crystal & functional & remark & log10 of the forward rate constant in s⁻¹ (200 °C) & log10 of the forward rate constant in s⁻¹ (300 °C) & log10 of the forward rate constant in s⁻¹ (400 °C) & log10 of the backward rate constant in s⁻¹ (300 °C, per site at unit coverages) & log10 of the reaction probability per collision from the gas (300 °C) \\
\hline
the reaction H2* → 2 H* on Ru(10-15) & harmonic transition-state theory on r²SCAN+rVV10//rev-vdW-DF2 & the same calculation in rev-vdW-DF2 missed its lab check on barriers; it probably has a faster way to split & 12.7 & 12.8 & 12.8 & 6.8 & 0.0 \\